Simulation summary

crystal  space group  system  functional  result
Ti6GaSi  P-6m2, no. 187  Al atom occupying a Si lattice site, 1 in 6  r²SCAN  lattice parameter a 5.668 Å; lattice parameter c 4.569 Å; mean dopant-site bond length (CN = 12) 2.835 Å; relative change in volume per atom 0.596 %
Ga3Al4N3As4  Imm2, no. 44  -  r²SCAN  lattice parameter a 3.633 Å; b lattice parameter 3.660 Å; lattice parameter c 35.55 Å